Calculated properties

According to r2SCAN with semicore states, an O atom (bonded to 1 In and 2 Ga at 1.88 to 2.14 Å) in InGaZnO4 (amorphous, quench rate = 3 K/ps) (no defects, quench #5) (remark: such values missed their lab check; a learned potential made the glass) has an electric quadrupole coupling constant C_Q of the O-17 nucleus of 3.44 MHz.